Calculated properties

subsurface C interstitial in TiSi(210) (Si/Ti termination), axes b < c < a, 1.0 C atoms/nm², most stable site up to 2.15 Å deep by rev-vdW-DF2 (remark: a host atom moved far off its site) => height of C above the clean surface's top atoms -1.36 Å, distance from C to the nearest Si 1.94 Å, distance from C to the nearest Ti 2.13 Å, Bader charge of C -2.04 e